DFT results

the gas-phase protolysis SiH2Cl2 + (CH3)2NNH2 → SiHCl2NHN(CH3)2 + H2
functional: transition-state theory with Eckart tunneling on ωB97M-V//ωB97X-D3(BJ)
remark: this method missed its lab check on rates
log10 of the high-pressure-limit rate constant (cm³ molecule⁻¹ s⁻¹) at 100 °C: -34.1
log10 of the high-pressure-limit rate constant (cm³ molecule⁻¹ s⁻¹) at 200 °C: -30.3
log10 of the high-pressure-limit rate constant (cm³ molecule⁻¹ s⁻¹) at 300 °C: -27.8
log10 of the high-pressure-limit rate constant (cm³ molecule⁻¹ s⁻¹) at 400 °C: -25.9